First-principles data

We ran r2SCAN meta-GGA on K2Rb2CdP2 (R3m) and found that its formation energy is -0.45 eV/atom.